Relaxed structures from a DFT study of interstitial Ni in HfO2 (P21/c)

They can include metastable forms and reference structures, such as a clean host or a free molecule. Learned potentials proposed many of the starting structures, and made any amorphous part.

A periodic cell (Hf48NiO96, charge +2), relaxed in HSE06:
145
Lattice="-4.2463 10.3485 -5.2284 4.2463 10.3485 5.2284 11.134 -5.1742 -5.2284" pbc="T T T"
Hf 7.79 7.555 -8.932
O 6.205 6.431 -7.979
O 6.693 3.932 -7.751
O 6.685 9.091 -7.739
O 8.522 1.706 -7.046
O 3.395 6.886 -7.037
O 8.528 6.888 -7.048
Hf 5.135 2.819 -6.776
Hf 5.111 7.982 -6.754
Hf -0.013 7.969 -6.74
Hf 7.335 0.215 -6.309
Hf 2.214 5.385 -6.307
Hf 7.35 5.39 -6.321
Hf 2.203 10.558 -6.3
Hf 7.34 10.561 -6.32
O 9.038 -0.925 -6.028
O 3.935 4.294 -6.04
O 9.071 4.306 -6.019
O -1.207 9.463 -6.025
O 3.926 9.477 -6.025
O 9.061 9.48 -6.033
O 10.89 -3.84 -5.37
O 5.781 6.509 -5.354
O 5.767 1.344 -5.349
O 10.891 1.326 -5.333
O 0.636 6.497 -5.325
O 10.952 6.509 -5.305
O 0.632 11.674 -5.327
O 5.774 11.692 -5.349
O 10.903 11.672 -5.343
O 6.255 3.849 -5.13
O 1.106 9.014 -5.102
O 6.251 9.026 -5.131
O 8.086 0.873 -4.441
O 2.961 6.046 -4.431
O 8.095 6.059 -4.432
O -2.184 11.217 -4.437
O 2.952 11.228 -4.416
O 8.081 11.228 -4.439
Hf 4.685 4.965 -4.156
Hf 9.8 15.356 -4.154
Hf 9.788 -0.231 -4.145
Hf 9.78 4.953 -4.127
Hf -0.462 10.133 -4.136
Hf 4.673 10.137 -4.149
Hf 9.785 10.146 -4.147
Hf 11.983 2.346 -3.698
Hf 6.886 2.368 -3.713
Hf 1.777 7.54 -3.702
Hf 6.901 7.554 -3.716
Hf 11.975 7.606 -3.7
Hf 1.753 12.704 -3.681
Hf 6.904 12.726 -3.705
Hf 12.027 12.723 -3.7
O 8.632 13.829 -3.479
O 8.605 -1.711 -3.404
O 3.509 3.475 -3.404
O 8.602 3.453 -3.418
O -1.641 8.635 -3.408
O 3.493 8.637 -3.42
O 8.62 8.643 -3.415
O -1.634 13.817 -3.41
O 3.466 13.791 -3.383
O 10.455 1.248 -2.731
O 5.318 1.255 -2.725
O 0.203 6.432 -2.717
O 5.334 6.432 -2.743
O 10.43 6.439 -2.677
O 0.195 11.591 -2.705
O 5.339 11.611 -2.739
O 10.458 11.6 -2.733
O 5.316 16.77 -2.696
O 5.8 -1.258 -2.485
O 0.679 3.927 -2.497
O 5.816 3.919 -2.503
O 10.882 3.915 -2.468
O 0.682 9.092 -2.478
O 5.818 9.101 -2.533
O 10.945 9.073 -2.502
O 0.676 14.271 -2.495
O 5.795 14.26 -2.489
O 2.531 1.721 -1.81
O 7.625 1.699 -1.824
O 12.783 1.734 -1.82
O 12.796 6.779 -1.838
O 2.529 6.885 -1.824
O 7.625 6.9 -1.806
O 7.668 12.081 -1.845
O 2.514 17.228 -1.813
O 2.501 12.043 -1.75
Hf 4.256 7.952 -1.566
Hf -0.849 2.828 -1.531
Hf 4.248 2.806 -1.515
Hf 9.314 2.778 -1.527
Hf -0.903 7.968 -1.525
Hf 9.328 7.996 -1.524
Hf -0.893 13.148 -1.528
Hf 4.23 13.145 -1.523
Hf 1.354 0.221 -1.101
Hf 1.346 5.406 -1.083
Hf 6.46 5.38 -1.093
Hf 1.334 10.516 -1.074
Hf 6.511 10.576 -1.148
Hf 1.349 15.725 -1.081
Hf 11.351 5.386 -0.965
O 13.267 4.375 -0.944
O 3.048 4.301 -0.787
O 8.185 4.304 -0.784
O 3.093 9.466 -0.786
O 8.204 9.513 -0.82
O 3.053 14.643 -0.789
O 4.89 6.498 -0.118
O 9.919 6.544 -0.053
O 4.922 11.663 -0.149
O 0.243 3.848 0.105
O 5.367 3.83 0.121
O 10.459 3.86 0.149
O 0.244 9.014 0.142
O 5.462 8.979 0.053
O 10.491 9.025 0.119
O 0.231 14.199 0.115
O 5.36 14.179 0.121
O 0.182 19.363 0.077
O 7.176 6.01 0.82
O 2.095 6.099 0.8
O 12.288 6.057 0.787
O 7.196 11.218 0.785
O 2.073 16.391 0.805
O 2.113 11.147 0.944
Hf 4.029 10.137 0.966
Hf 8.869 4.947 1.148
Hf 3.799 4.96 1.081
Hf 8.92 10.143 1.093
Hf 3.793 15.311 1.092
Hf 6.053 7.527 1.525
Hf 6.066 12.744 1.527
Hf 11.124 7.571 1.566
O 7.755 8.622 1.806
O 2.584 8.744 1.838
O 2.597 13.789 1.82
O 4.435 6.449 2.503
O 4.499 11.607 2.468
Ni 2.123 10.348 2.614
O 4.95 9.084 2.678
Hf 3.405 7.917 3.7

A periodic cell (Hf48NiO96, charge +1, net moment 1 μB), relaxed in HSE06:
145
Lattice="-4.2463 10.3485 -5.2284 4.2463 10.3485 5.2284 11.134 -5.1742 -5.2284" pbc="T T T"
Hf 7.783 7.552 -8.94
O 6.213 6.431 -7.967
O 6.696 9.098 -7.757
O 6.693 3.92 -7.73
O 8.508 1.705 -7.049
O 3.402 6.885 -7.046
O 8.51 6.899 -7.036
Hf -0.016 7.974 -6.753
Hf 5.13 7.956 -6.787
Hf 5.125 2.804 -6.748
Hf 7.38 10.568 -6.362
Hf 7.334 0.211 -6.306
Hf 2.22 5.394 -6.315
Hf 7.341 5.384 -6.319
Hf 2.219 10.545 -6.309
O 9.058 -0.869 -6.032
O 3.931 4.298 -6.023
O 9.061 4.305 -6.017
O -1.187 9.477 -6.02
O 3.97 9.475 -6.046
O 9.08 9.5 -6.042
O 5.802 11.668 -5.375
O 10.903 -3.841 -5.35
O 5.763 1.327 -5.332
O 10.901 1.34 -5.348
O 0.642 6.507 -5.337
O 5.765 6.498 -5.346
O 10.819 6.539 -5.29
O 0.669 11.681 -5.315
O 10.894 11.688 -5.346
O 6.323 8.984 -5.166
O 6.247 3.835 -5.111
O 1.128 9.021 -5.093
O 8.083 0.878 -4.425
O 8.061 6.023 -4.414
O 2.957 6.054 -4.426
O -2.164 11.229 -4.43
O 3.006 11.22 -4.404
O 8.08 11.218 -4.44
Hf 4.849 10.138 -4.254
Hf 9.801 -0.214 -4.151
Hf 9.807 15.312 -4.15
Hf 4.675 4.956 -4.145
Hf 9.761 4.955 -4.095
Hf -0.463 10.129 -4.127
Hf 9.8 10.139 -4.138
Hf 6.886 2.36 -3.691
Hf 12.03 2.375 -3.701
Hf 1.757 7.528 -3.704
Hf 6.917 7.532 -3.701
Hf 12.011 7.567 -3.669
Hf 6.934 12.738 -3.701
Hf 12.016 12.719 -3.709
Hf 1.742 12.756 -3.694
O 3.516 8.636 -3.451
O 8.623 -1.72 -3.428
O 3.493 3.459 -3.412
O 8.599 3.452 -3.395
O -1.651 8.632 -3.416
O 8.631 8.624 -3.421
O -1.637 13.819 -3.415
O 3.481 13.801 -3.407
O 8.633 13.818 -3.407
O 5.373 11.614 -2.757
O 5.324 1.247 -2.713
O 10.465 1.26 -2.741
O 0.201 6.423 -2.729
O 5.325 6.433 -2.724
O 10.446 6.425 -2.7
O 0.173 11.61 -2.69
O 10.448 11.602 -2.727
O 5.326 16.78 -2.721
Ni 3.003 10.349 -2.614
O 5.809 -1.258 -2.487
O 0.681 3.917 -2.508
O 5.803 3.916 -2.495
O 10.923 3.914 -2.488
O 0.634 9.083 -2.471
O 5.834 9.087 -2.539
O 10.928 9.092 -2.489
O 0.682 14.264 -2.504
O 5.806 14.274 -2.499
O 2.519 1.711 -1.818
O 7.64 1.701 -1.796
O 12.788 1.722 -1.833
O 2.526 6.896 -1.822
O 7.644 6.878 -1.813
O 12.765 6.894 -1.8
O 2.491 12.061 -1.777
O 7.658 12.065 -1.812
O 2.514 17.238 -1.817
Hf -0.892 2.805 -1.528
Hf 4.232 2.799 -1.525
Hf 9.357 2.8 -1.527
Hf 4.266 7.941 -1.534
Hf -0.927 7.959 -1.527
Hf 9.358 7.971 -1.516
Hf -0.91 13.165 -1.527
Hf 4.25 13.169 -1.525
Hf 1.34 0.215 -1.089
Hf 1.334 5.389 -1.093
Hf 6.468 5.379 -1.083
Hf 11.587 5.388 -1.078
Hf 6.47 10.568 -1.102
Hf 1.332 15.741 -1.083
Hf 1.158 10.56 -0.975
O 3.053 4.303 -0.803
O 8.177 4.293 -0.792
O 13.305 4.296 -0.803
O 3.001 9.477 -0.825
O 8.171 9.468 -0.798
O 3.05 14.643 -0.802
O 4.892 6.503 -0.118
O 10.01 6.501 -0.1
O 4.879 11.676 -0.135
O 0.243 3.847 0.1
O 5.361 3.846 0.118
O 10.487 3.835 0.12
O 0.205 9.029 0.147
O 5.338 9.016 0.086
O 10.484 9.015 0.121
O 0.242 14.199 0.117
O 5.365 14.19 0.108
O 0.244 19.37 0.104
O 7.2 6.045 0.803
O 12.329 6.043 0.803
O 2.076 6.056 0.792
O 2.037 11.222 0.818
O 7.194 11.22 0.791
O 2.076 16.399 0.795
Hf 3.785 4.969 1.083
Hf 8.919 4.959 1.093
Hf 8.913 10.133 1.09
Hf 3.788 10.152 1.081
Hf 3.787 15.303 1.086
Hf 6.021 7.55 1.526
Hf 11.146 7.543 1.528
Hf 6.023 12.723 1.524
O 2.614 8.648 1.796
O 7.735 8.638 1.818
O 2.605 13.812 1.818
O 4.45 6.433 2.495
O 4.445 11.606 2.487
O 4.93 9.102 2.713
Hf 3.367 7.988 3.691

A periodic cell (Hf48NiO96), relaxed in HSE06:
145
Lattice="-4.2463 10.3485 -5.2284 4.2463 10.3485 5.2284 11.134 -5.1742 -5.2284" pbc="T T T"
Hf 7.781 7.555 -8.923
O 6.198 6.433 -7.959
O 6.692 3.925 -7.731
O 6.672 9.105 -7.732
O 8.531 1.729 -7.032
O 3.39 6.885 -7.04
O 8.483 6.921 -7.016
Hf 5.123 2.797 -6.762
Hf -0.02 7.965 -6.768
Hf 5.111 7.972 -6.762
Hf 2.215 10.561 -6.352
Hf 7.346 0.215 -6.318
Hf 2.219 5.367 -6.334
Hf 7.339 5.395 -6.316
Hf 7.354 10.572 -6.33
O 9.062 -0.87 -6.033
O 3.943 4.289 -6.037
O 9.06 4.31 -6.03
O -1.193 9.479 -6.029
O 3.938 9.48 -6.027
O 9.054 9.505 -6.014
O 10.892 1.338 -5.352
O 0.644 6.465 -5.352
O 0.654 11.672 -5.366
O 5.783 11.671 -5.351
O 10.893 -3.841 -5.341
O 5.771 1.327 -5.348
O 5.763 6.501 -5.34
O 10.874 6.527 -5.296
O 10.896 11.692 -5.34
O 1.11 8.942 -5.172
O 6.253 3.836 -5.117
O 6.276 9.005 -5.125
O 8.083 0.872 -4.432
O 2.959 5.993 -4.442
O 8.075 6.036 -4.419
O 8.08 11.229 -4.424
O -2.163 11.25 -4.433
O 3.053 11.305 -4.449
Hf 4.762 10.126 -4.165
Hf -0.425 10.168 -4.152
Hf 9.8 -0.213 -4.143
Hf 4.692 4.942 -4.144
Hf 9.801 4.963 -4.137
Hf 9.797 10.142 -4.135
Hf 9.804 15.312 -4.144
Hf 6.905 2.368 -3.707
Hf 12.028 2.382 -3.711
Hf 1.77 7.442 -3.74
Hf 6.906 7.532 -3.694
Hf 12.016 7.551 -3.687
Hf 6.908 12.727 -3.698
Hf 12.041 12.736 -3.702
Hf 1.724 12.696 -3.642
O 3.567 8.536 -3.486
O 8.612 -1.713 -3.417
O 3.498 3.456 -3.415
O 8.617 3.461 -3.412
O -1.614 8.649 -3.409
O 8.619 8.631 -3.412
Ni 2.17 10.016 -3.427
O 3.474 13.81 -3.396
O 8.623 13.811 -3.416
O -1.67 13.851 -3.391
O 5.336 1.252 -2.737
O 10.458 1.265 -2.739
O 0.195 6.424 -2.734
O 5.331 6.414 -2.723
O 10.448 6.427 -2.71
O 5.336 11.603 -2.726
O 10.471 11.61 -2.729
O 0.05 11.679 -2.671
O 5.323 16.774 -2.732
O 5.811 -1.252 -2.52
O 0.679 3.917 -2.502
O 5.812 3.907 -2.497
O 10.932 3.921 -2.503
O 0.732 9.114 -2.526
O 5.813 9.089 -2.498
O 10.929 9.094 -2.496
O 0.658 14.289 -2.493
O 5.808 14.264 -2.508
O 2.522 1.711 -1.819
O 7.654 1.696 -1.827
O 12.772 1.721 -1.823
O 2.517 6.874 -1.836
O 7.64 6.878 -1.808
O 12.763 6.893 -1.802
O 7.651 12.058 -1.817
O 2.503 17.244 -1.811
O 2.449 12.188 -1.708
Hf -0.893 2.798 -1.527
Hf 4.232 2.806 -1.525
Hf 9.364 2.801 -1.533
Hf -0.896 7.989 -1.538
Hf 4.236 7.963 -1.521
Hf 9.358 7.971 -1.523
Hf -0.91 13.162 -1.504
Hf 4.224 13.162 -1.519
Hf 1.341 0.219 -1.081
Hf 1.327 5.385 -1.082
Hf 6.456 5.378 -1.079
Hf 11.583 5.389 -1.081
Hf 1.328 10.607 -1.055
Hf 6.459 10.567 -1.086
Hf 1.325 15.743 -1.083
O 3.04 4.293 -0.794
O 8.17 4.287 -0.795
O 13.304 4.301 -0.799
O 3.05 9.469 -0.799
O 8.174 9.471 -0.801
O 3.062 14.685 -0.799
O 4.883 6.505 -0.117
O 10.01 6.502 -0.108
O 4.883 11.673 -0.115
O 0.235 3.847 0.113
O 5.346 3.83 0.126
O 10.486 3.837 0.111
O 0.234 9.026 0.103
O 5.367 9.013 0.111
O 10.493 9.015 0.106
O 0.238 14.205 0.125
O 5.364 14.176 0.108
O 0.246 19.374 0.115
O 7.194 6.045 0.802
O 12.326 6.044 0.804
O 2.077 6.067 0.786
O 2.075 11.222 0.828
O 7.204 11.224 0.796
O 2.074 16.404 0.81
Hf 8.903 4.944 1.09
Hf 3.786 4.959 1.094
Hf 3.796 10.135 1.088
Hf 8.92 10.131 1.077
Hf 3.781 15.296 1.083
Hf 6.015 7.548 1.527
Hf 11.142 7.542 1.523
Hf 6.021 12.718 1.528
O 2.61 8.642 1.814
O 7.737 8.635 1.811
O 2.606 13.805 1.815
O 4.442 6.441 2.497
O 4.45 11.607 2.502
O 4.926 9.099 2.726
Hf 3.356 7.983 3.699

A periodic cell (Hf48NiO96, charge +1, net moment 1 μB), relaxed in DD-r2SCAN (22% exact exchange):
145
Lattice="-4.2408 10.328 -5.2028 4.2408 10.328 5.2028 11.0645 -5.164 -5.2028" pbc="T T T"
Hf 7.718 7.54 -8.896
O 6.154 6.416 -7.923
O 6.644 3.915 -7.697
O 6.646 9.083 -7.722
O 8.43 1.724 -6.995
O 3.351 6.892 -6.994
O 8.433 6.907 -6.982
Hf 5.086 7.937 -6.753
Hf 5.081 2.796 -6.714
Hf -0.034 7.956 -6.718
Hf 7.278 0.207 -6.275
Hf 2.189 5.381 -6.284
Hf 7.285 5.371 -6.288
Hf 2.189 10.523 -6.28
Hf 7.325 10.545 -6.331
O 9.011 -0.846 -6.02
O 3.908 4.31 -6.012
O 9.014 4.319 -6.006
O -1.184 9.479 -6.008
O 3.944 9.474 -6.033
O 9.034 9.503 -6.031
O 10.828 -3.832 -5.318
O 5.713 1.327 -5.301
O 10.826 1.338 -5.316
O 0.617 6.496 -5.305
O 5.715 6.489 -5.314
O 10.746 6.527 -5.26
O 5.755 11.65 -5.345
O 0.642 11.66 -5.284
O 10.819 11.666 -5.313
O 6.208 3.827 -5.091
O 1.114 9.003 -5.071
O 6.28 8.966 -5.144
O 8.015 0.855 -4.386
O 2.918 6.026 -4.388
O 7.992 5.99 -4.373
O -2.181 11.186 -4.389
O 2.971 11.189 -4.378
O 8.012 11.173 -4.398
Hf 4.814 10.12 -4.232
Hf 9.742 -0.21 -4.13
Hf 9.702 4.948 -4.073
Hf 4.641 4.95 -4.124
Hf -0.472 10.112 -4.105
Hf 9.742 10.122 -4.116
Hf 9.749 15.285 -4.129
Hf 6.84 2.359 -3.674
Hf 11.959 2.373 -3.682
Hf 1.736 7.517 -3.683
Hf 6.871 7.521 -3.684
Hf 11.94 7.555 -3.651
Hf 1.722 12.733 -3.678
Hf 6.887 12.716 -3.684
Hf 11.945 12.697 -3.69
O 8.585 -1.736 -3.429
O 3.479 3.433 -3.412
O 8.562 3.425 -3.398
O -1.638 8.594 -3.417
O 3.491 8.615 -3.441
O 8.593 8.586 -3.422
O -1.624 13.77 -3.416
O 3.466 13.757 -3.406
O 8.596 13.769 -3.409
O 5.283 1.243 -2.695
O 10.399 1.256 -2.722
O 0.185 6.409 -2.709
O 5.284 6.42 -2.706
O 10.38 6.41 -2.682
O 0.161 11.584 -2.672
O 5.332 11.59 -2.74
O 10.382 11.577 -2.707
O 5.286 16.745 -2.702
Ni 2.981 10.328 -2.6
O 5.779 -1.253 -2.48
O 0.676 3.912 -2.5
O 5.773 3.911 -2.488
O 10.868 3.909 -2.479
O 0.63 9.066 -2.461
O 5.801 9.072 -2.529
O 10.872 9.077 -2.481
O 0.678 14.237 -2.495
O 5.777 14.247 -2.492
O 2.487 1.728 -1.791
O 7.584 1.717 -1.773
O 12.705 1.74 -1.803
O 2.496 6.899 -1.796
O 7.585 6.887 -1.786
O 12.682 6.901 -1.772
O 2.471 12.042 -1.76
O 7.6 12.062 -1.785
O 2.482 17.223 -1.789
Hf -0.891 2.797 -1.519
Hf 4.208 2.791 -1.517
Hf 9.309 2.791 -1.519
Hf -0.925 7.941 -1.517
Hf 4.24 7.923 -1.523
Hf 9.309 7.953 -1.508
Hf -0.909 13.135 -1.518
Hf 4.226 13.139 -1.518
Hf 1.329 0.212 -1.084
Hf 1.323 5.375 -1.087
Hf 6.431 5.367 -1.078
Hf 11.525 5.374 -1.072
Hf 6.434 10.544 -1.096
Hf 1.321 15.706 -1.078
Hf 1.148 10.536 -0.969
O 3.05 4.314 -0.815
O 8.149 4.306 -0.807
O 13.252 4.309 -0.816
O 2.991 9.467 -0.823
O 8.143 9.471 -0.812
O 3.044 14.63 -0.813
O 4.861 6.492 -0.111
O 9.954 6.492 -0.094
O 4.847 11.654 -0.13
O 0.248 3.837 0.096
O 5.342 3.837 0.113
O 10.441 3.827 0.115
O 0.207 9.007 0.144
O 5.32 8.997 0.083
O 10.439 8.996 0.116
O 0.247 14.168 0.113
O 5.345 14.16 0.103
O 0.249 19.329 0.099
O 2.054 6.023 0.808
O 7.153 6.015 0.816
O 12.256 6.01 0.819
O 2.017 11.182 0.832
O 7.146 11.178 0.806
O 2.054 16.346 0.81
Hf 3.772 4.962 1.08
Hf 8.88 4.954 1.089
Hf 3.773 10.133 1.079
Hf 8.874 10.116 1.086
Hf 3.773 15.275 1.082
Hf 5.995 7.538 1.518
Hf 11.094 7.532 1.521
Hf 5.996 12.701 1.517
O 2.618 8.612 1.775
O 7.716 8.601 1.792
O 2.611 13.764 1.793
O 4.429 6.418 2.49
O 4.424 11.582 2.482
O 4.92 9.086 2.696
Hf 3.362 7.969 3.676

A periodic cell (Hf48NiO96), relaxed in DD-r2SCAN (22% exact exchange):
145
Lattice="-4.2408 10.328 -5.2028 4.2408 10.328 5.2028 11.0645 -5.164 -5.2028" pbc="T T T"
Hf 7.715 7.542 -8.879
O 6.139 6.417 -7.915
O 6.643 3.918 -7.698
O 6.622 9.088 -7.699
O 8.454 1.744 -6.98
O 3.339 6.89 -6.989
O 8.405 6.929 -6.962
Hf 5.08 2.788 -6.729
Hf -0.037 7.947 -6.733
Hf 5.068 7.952 -6.728
Hf 7.29 0.21 -6.288
Hf 2.188 5.352 -6.304
Hf 7.284 5.38 -6.286
Hf 2.186 10.538 -6.324
Hf 7.299 10.547 -6.301
O 9.015 -0.849 -6.023
O 3.92 4.301 -6.026
O 9.013 4.321 -6.019
O -1.188 9.48 -6.016
O 3.914 9.476 -6.013
O 9.008 9.509 -6.003
O 10.818 -3.832 -5.31
O 5.721 1.326 -5.317
O 10.818 1.336 -5.32
O 0.619 6.455 -5.32
O 5.713 6.49 -5.309
O 10.8 6.516 -5.266
O 0.632 11.649 -5.334
O 5.735 11.651 -5.321
O 10.821 11.67 -5.308
O 6.214 3.826 -5.097
O 1.102 8.926 -5.146
O 6.237 8.985 -5.105
O 8.017 0.849 -4.394
O 2.919 5.963 -4.403
O 8.008 6.002 -4.379
O -2.179 11.208 -4.393
O 8.011 11.183 -4.382
O 3.024 11.271 -4.422
Hf 9.741 -0.21 -4.123
Hf 4.659 4.935 -4.124
Hf 9.743 4.956 -4.116
Hf -0.436 10.149 -4.129
Hf 4.732 10.108 -4.145
Hf 9.739 10.125 -4.114
Hf 9.745 15.284 -4.123
Hf 6.86 2.366 -3.691
Hf 11.958 2.38 -3.692
Hf 1.748 7.429 -3.72
Hf 6.861 7.519 -3.677
Hf 11.946 7.538 -3.67
Hf 6.862 12.704 -3.681
Hf 11.969 12.712 -3.684
Hf 1.705 12.67 -3.623
O 3.541 8.516 -3.479
O 8.574 -1.73 -3.418
O 3.485 3.429 -3.416
O 8.58 3.433 -3.414
O -1.604 8.61 -3.409
O 8.582 8.591 -3.414
Ni 2.142 9.997 -3.405
O -1.66 13.805 -3.391
O 3.457 13.765 -3.393
O 8.586 13.761 -3.418
O 5.296 1.247 -2.719
O 10.394 1.26 -2.722
O 0.181 6.407 -2.715
O 5.29 6.4 -2.706
O 10.383 6.411 -2.691
O 5.295 11.577 -2.708
O 10.405 11.584 -2.711
O 0.032 11.652 -2.653
O 5.283 16.737 -2.713
O 5.781 -1.248 -2.511
O 0.676 3.909 -2.495
O 5.783 3.901 -2.49
O 10.878 3.915 -2.494
O 0.722 9.089 -2.513
O 5.783 9.072 -2.492
O 10.874 9.077 -2.488
O 5.777 14.236 -2.5
O 0.653 14.261 -2.485
O 2.492 1.726 -1.793
O 7.6 1.71 -1.806
O 12.69 1.738 -1.795
O 2.488 6.877 -1.813
O 7.583 6.883 -1.782
O 12.681 6.899 -1.774
O 7.593 12.055 -1.789
O 2.472 17.23 -1.783
O 2.417 12.182 -1.68
Hf -0.891 2.788 -1.518
Hf 4.21 2.796 -1.517
Hf 9.316 2.792 -1.526
Hf 4.213 7.944 -1.514
Hf -0.894 7.968 -1.528
Hf 9.309 7.951 -1.515
Hf -0.91 13.134 -1.494
Hf 4.199 13.132 -1.511
Hf 1.33 0.215 -1.077
Hf 1.317 5.37 -1.077
Hf 6.419 5.363 -1.073
Hf 11.522 5.375 -1.075
Hf 6.423 10.542 -1.081
Hf 1.317 10.583 -1.052
Hf 1.314 15.707 -1.078
O 3.038 4.302 -0.807
O 8.141 4.295 -0.807
O 13.251 4.313 -0.812
O 3.044 9.465 -0.807
O 8.146 9.472 -0.815
O 3.059 14.676 -0.813
O 4.853 6.493 -0.111
O 9.954 6.49 -0.102
O 4.853 11.652 -0.11
O 0.241 3.836 0.108
O 5.328 3.819 0.122
O 10.442 3.827 0.106
O 0.239 9.005 0.1
O 5.348 8.993 0.105
O 10.449 8.994 0.101
O 5.345 14.146 0.103
O 0.243 14.174 0.12
O 0.251 19.333 0.109
O 2.056 6.035 0.799
O 7.148 6.013 0.816
O 12.254 6.011 0.819
O 2.054 11.18 0.841
O 7.157 11.181 0.81
O 2.052 16.349 0.824
Hf 8.864 4.936 1.086
Hf 3.774 4.95 1.09
Hf 3.782 10.117 1.084
Hf 8.881 10.114 1.072
Hf 3.766 15.267 1.079
Hf 5.989 7.536 1.52
Hf 11.09 7.529 1.515
Hf 5.995 12.696 1.52
O 2.617 8.604 1.79
O 7.719 8.597 1.785
O 2.614 13.755 1.788
O 4.422 6.425 2.491
O 4.431 11.581 2.496
O 4.918 9.082 2.708
Hf 3.352 7.963 3.682

A periodic cell (Hf48NiO96, charge +1, net moment 1 μB), relaxed in r2SCAN:
145
Lattice="-4.2421 10.3633 -5.2226 4.2421 10.3633 5.2226 11.0983 -5.1817 -5.2226" pbc="T T T"
Hf 7.748 7.562 -8.932
O 6.177 6.438 -7.955
O 6.676 3.93 -7.724
O 6.677 9.115 -7.75
O 8.461 1.727 -7.021
O 3.373 6.915 -7.02
O 8.465 6.93 -7.006
Hf 5.11 7.97 -6.776
Hf 5.106 2.811 -6.737
Hf -0.022 7.988 -6.742
Hf 7.349 10.586 -6.356
Hf 7.302 0.212 -6.301
Hf 2.203 5.406 -6.309
Hf 7.309 5.394 -6.313
Hf 2.202 10.562 -6.306
O 3.96 9.505 -6.055
O 9.062 9.535 -6.057
O 9.038 -0.85 -6.044
O 3.924 4.326 -6.035
O 9.041 4.333 -6.03
O -1.18 9.511 -6.033
O 5.773 11.691 -5.367
O 10.858 -3.844 -5.34
O 5.731 1.332 -5.323
O 10.856 1.342 -5.339
O 0.622 6.519 -5.327
O 5.733 6.511 -5.336
O 10.774 6.551 -5.282
O 0.65 11.699 -5.306
O 10.849 11.706 -5.336
O 6.308 8.995 -5.162
O 6.233 3.839 -5.107
O 1.127 9.033 -5.09
O 8.043 0.859 -4.4
O 8.02 6.01 -4.387
O 2.934 6.051 -4.403
O -2.178 11.224 -4.404
O 2.988 11.226 -4.39
O 8.041 11.213 -4.414
Hf 4.836 10.155 -4.244
Hf 9.773 -0.215 -4.144
Hf 4.66 4.963 -4.137
Hf 9.733 4.96 -4.087
Hf -0.467 10.141 -4.119
Hf 9.773 10.151 -4.13
Hf 9.781 15.334 -4.143
Hf 6.86 2.362 -3.689
Hf 11.991 2.376 -3.698
Hf 1.741 7.54 -3.699
Hf 6.891 7.543 -3.7
Hf 11.972 7.575 -3.668
Hf 11.976 12.735 -3.707
Hf 1.729 12.771 -3.693
Hf 6.91 12.756 -3.7
O 3.499 8.65 -3.453
O 8.607 -1.741 -3.443
O 3.491 3.446 -3.427
O 8.585 3.436 -3.412
O -1.641 8.623 -3.433
O 8.617 8.615 -3.437
O -1.624 13.817 -3.431
O 3.478 13.803 -3.421
O 8.621 13.818 -3.423
O 5.353 11.633 -2.752
O 5.296 1.246 -2.707
O 10.424 1.26 -2.735
O 0.186 6.429 -2.722
O 5.296 6.442 -2.719
O 10.405 6.431 -2.694
O 0.158 11.624 -2.684
O 10.406 11.616 -2.72
O 5.298 16.802 -2.714
Ni 2.992 10.364 -2.61
O 5.799 -1.257 -2.488
O 0.686 3.925 -2.507
O 5.794 3.925 -2.495
O 10.901 3.923 -2.486
O 0.631 9.094 -2.469
O 5.826 9.103 -2.537
O 10.905 9.107 -2.489
O 0.688 14.285 -2.503
O 5.798 14.298 -2.499
O 2.498 1.734 -1.795
O 7.606 1.722 -1.776
O 12.739 1.746 -1.809
O 2.506 6.924 -1.8
O 7.608 6.91 -1.79
O 12.717 6.923 -1.778
O 2.485 12.078 -1.768
O 7.625 12.104 -1.788
O 2.493 17.281 -1.794
Hf -0.889 2.812 -1.523
Hf 4.222 2.805 -1.521
Hf 9.334 2.806 -1.523
Hf -0.926 7.971 -1.521
Hf 4.255 7.957 -1.528
Hf 9.335 7.984 -1.512
Hf -0.907 13.185 -1.521
Hf 4.243 13.188 -1.522
Hf 1.331 0.218 -1.09
Hf 1.326 5.399 -1.094
Hf 6.446 5.39 -1.084
Hf 11.552 5.398 -1.078
Hf 6.451 10.586 -1.102
Hf 1.324 15.764 -1.084
Hf 1.148 10.573 -0.977
O 3.057 4.329 -0.821
O 8.167 4.32 -0.811
O 13.281 4.323 -0.821
O 2.996 9.501 -0.831
O 8.162 9.503 -0.817
O 3.05 14.677 -0.819
O 4.869 6.515 -0.114
O 9.974 6.514 -0.096
O 4.857 11.695 -0.132
O 0.252 3.85 0.098
O 5.357 3.849 0.115
O 10.469 3.84 0.118
O 0.211 9.036 0.146
O 5.334 9.028 0.085
O 10.467 9.026 0.119
O 0.251 14.216 0.115
O 5.362 14.208 0.106
O 0.253 19.395 0.102
O 2.059 6.044 0.812
O 7.169 6.035 0.822
O 12.286 6.032 0.823
O 2.024 11.222 0.833
O 7.164 11.217 0.811
O 2.059 16.402 0.814
Hf 3.78 4.974 1.085
Hf 8.9 4.965 1.095
Hf 8.895 10.146 1.092
Hf 3.782 10.165 1.084
Hf 3.781 15.322 1.088
Hf 6.004 7.559 1.522
Hf 11.115 7.552 1.525
Hf 6.006 12.74 1.521
O 2.62 8.642 1.778
O 7.728 8.63 1.797
O 2.611 13.812 1.798
O 4.432 6.439 2.496
O 4.427 11.621 2.489
O 4.93 9.117 2.708
Hf 3.366 8.002 3.691
